Simulation summary

r2SCAN+D3(BJ)-ATM predicts that a Bi substitutional on Y (site 1 of 2) in Y6SiS5 (C2/m) (substitution level 1/18) has a substitution energy of 4.09 eV.
DFT-r2SCAN gives S substituting for N (site 1 of 3) in Zr7C2N5 (P-1) (1 in 10) a substitution energy of 1.85 eV.
r2SCAN+SOC predicts that a Bi substitutional on Sn in intermetallic Au7AgIn2Sn2 (C2/m) (substitution level 1/4) (remark: doubtful: it includes the strain energy of another functional's geometry) has a substitution energy of 0.32 eV.
GAM predicts that a Pt substitutional on W in D019 Ir3W (substitution level 1/6) (remark: doubtful: it includes the strain energy of another functional's geometry) has a substitution energy of 1.88 eV.
DFT-PBEsol predicts that Tl substituting for Ga in SrIn6Ga2 (P4/mmm) (1 in 8) has a substitution energy of 0.42 eV.
DFT-HSE06 gives a Cu substitutional on Sn in ilmenite-type zinc tin trioxide (R-3) (substitution level 1/8) (remark: doubtful: it includes the strain energy of another functional's geometry) a substitution energy of 6.24 eV.
PET-OMat-S (machine-learned potential) gives an Al substitutional on As in ordered TaAs0.4P0.6 (P-6m2) (substitution level 1/6) a substitution energy of 1.90 eV.
BLYP gives Ru substituting for Rh in La6RhCo (R-3) (1 in 4) (remark: doubtful: it includes the strain energy of another functional's geometry) a substitution energy of 0.69 eV.
DFT (LDA) gives a W substitutional on Ta (site 2 of 2) in intermetallic Ti3Ta2NbRu6 (P4mm) (substitution level 1/4) (remark: doubtful: it includes the strain energy of another functional's geometry) a substitution energy of 1.14 eV.
optPBE-vdW gives a Ta substitutional on Np in neptunium disilicide (C2/c) (substitution level 1/8) (remark: doubtful: it includes the strain energy of another functional's geometry) a substitution energy of 1.89 eV.
r2SCAN+SOC gives Ge substituting for Al (site 1 of 7) in GaAl7P7As (Cm) (1 in 14) a substitution energy of 2.20 eV.
AM05 gives a P substitutional on Sb in Cu3SbSe4 (I-42m) (substitution level 1/4) (remark: doubtful: it includes the strain energy of another functional's geometry) a substitution energy of 0.43 eV.
r2SCAN+rVV10 predicts that a Cl substitutional on F (site 1 of 3) in sodium hexafluoroscandate (P21/c) (substitution level 1/24) has a substitution energy of 2.57 eV.
DFT-r2SCAN gives a Zr substitutional on Hf in hafnium diantimonide (I4/mcm) (substitution level 1/8) a substitution energy of -0.46 eV.
DFT-HSE06 predicts that Al substituting for Si (site 1 of 2) in Ta2MoSi2C5 (P3m1) (1 in 8) (remark: doubtful: it includes the strain energy of another functional's geometry) has a substitution energy of -0.51 eV.
DFT-PBEsol predicts that an Al substitutional on Sn in intermetallic ScPdCuSn (F-43m) (substitution level 1/8) has a substitution energy of -0.13 eV.